amorphous InGaZnO₄, O atom (neighbours Ga at 1.87 Å (which has 4 O), Ga at 1.92 Å (3 O), In at 2.32 Å (6 O); 2.63 Å from the defect) at interstitial H (charge -1; as H on metal; nearest metals Ga at 1.6 Å, Zn at 2.0 Å, Ga at 2.8 Å, In at 3.0 Å and Ga at 3.3 Å); r2SCAN meta-GGA (remark: not checked against measurements; a learned potential made the glass; usually not the lowest form at this charge; includes a lasting rearrangement of the glass; without the cell's charged background, about 0.2 eV higher per unit of positive charge; with the core hole its sign may differ); initial-state O 1s core-level binding energy shift relative to the O average in the defect-free film 0.58 eV; initial-state chemical shift of the O 1s XPS binding energy from the same atom's defect-free value 0.52 eV